Computed values

[rev-vdW-DF2] theta-TaN, (112̄0) face, t_film = 8.8 Å (remark: doubtful: it includes the strain energy of another functional's geometry): γ_surf = 3.5 J m⁻²
[DFT-PBEsol] AgPdMn₂As₂ (space group P4̄m2, tetragonal), (001) face, t_film = 19.5 Å (remark: not the ground state): γ_surf = 0.7 J m⁻²
[DFT-PBEsol] alpha-ZrPt, (001) face, t_film = 10.7 Å: γ_surf = 2.1 J m⁻²
[DFT-PBEsol] Au₅CuSn₆ (space group C2/m, monoclinic), (100) face, t_film = 19.8 Å: γ_surf = 0.8 J m⁻²
[BLYP] Na₃ClI₂ (space group P3̄m1, trigonal), (112̄0) face, t_film = 6.6 Å (remark: doubtful: it includes the strain energy of another functional's geometry): γ_surf = 0.2 J m⁻²
[DFT-PBE] trigonal BaSi₂ (space group P3̄m1, trigonal), (112̄0) face, t_film = 8.2 Å: γ_surf = 0.4 J m⁻²
[DFT-PBE] rhombohedral V₂O₃, (0001) face, t_film = 7.2 Å: γ_surf = 1.4 J m⁻²
[PET-OMAD-S (machine-learned potential)] ScVSi₂ (space group Pmn2₁, orthorhombic), (100) face, t_film = 3.6 Å: γ_surf = 1.9 J m⁻²
[DFT-PBE] TiVSi₄ (space group F222, orthorhombic), (110) face, t_film = 8.1 Å: γ_surf = 2.3 J m⁻²
[DFT-PBE] GaAl2Sb2As (space group Imm2), (100) surface, 4.3 Å film: γ_surf = 0.4 J m⁻²
[DFT-PBE] Cd₂Zn₃S₄Se (space group R3m, rhombohedral), (112̄0) face, t_film = 6.0 Å: γ_surf = 0.3 J m⁻²
[DFT-PBEsol] TiGeSi (space group C2/c, monoclinic), (001) face, t_film = 8.6 Å: γ_surf = 1.9 J m⁻²
[PET-OMat-S (machine-learned potential)] TaWMo (space group Fmm2, orthorhombic), (100) face, t_film = 7.9 Å: γ_surf = 3.4 J m⁻²
[DFT-r2SCAN] TaMoCN (space group P3m1, trigonal), (112̄0) face, t_film = 8.8 Å: γ_surf = 2.7 J m⁻²
[DFT (LDA)] Ti2PtNiGe2 (space group R3m), (11-20) surface, 8.1 Å film (remark: doubtful: it includes the strain energy of another functional's geometry): γ_surf = 2.3 J m⁻²
[DFT-PBEsol] Pb₅SeTe₄ (space group R3̄m, rhombohedral), (112̄0) face, t_film = 4.5 Å: γ_surf = 0.3 J m⁻²
[DFT (LDA)] In2SeS (space group Pmn21), (100) surface, 4.1 Å film (remark: doubtful: it includes the strain energy of another functional's geometry): γ_surf = 0.4 J m⁻²
[PET-OMat-S (machine-learned potential)] MnP-type WP, (100) face, t_film = 5.7 Å: γ_surf = 2.1 J m⁻²
[DFT-r2SCAN] rhombohedral Sb, (112̄0) face, t_film = 6.6 Å: γ_surf = 0.5 J m⁻²
[PET-OMat-S (machine-learned potential)] Li₃As (space group Fm3̄m, cubic), (110) face, t_film = 10.8 Å: γ_surf = 0.7 J m⁻²
[PET-OMat-S (machine-learned potential)] HfTiC (space group Cmmm, orthorhombic), (010) face, t_film = 3.8 Å: γ_surf = 2.2 J m⁻²
[DFT-r2SCAN] Y2Sc3N5 (space group Immm), (010) surface, 4.7 Å film (remark: doubtful: it includes the strain energy of another functional's geometry): γ_surf = 1.1 J m⁻²
[PET-OMat-S (machine-learned potential)] wurtzite BP, (112̄0) face, t_film = 4.8 Å: γ_surf = 1.7 J m⁻²
[SevenNet-0 (machine-learned potential)] GaInSb₂ (space group P3m1, trigonal), (112̄0) face, t_film = 6.6 Å: γ_surf = 0.3 J m⁻²